Calculated properties

[DFT-r2SCAN] zinc-blende aluminum arsenide (space group F-43m), hydrogen incorporated on the arsenic sublattice, charge state +2, H relaxed off-center: H displacement from the ideal lattice site = 0.96 angstrom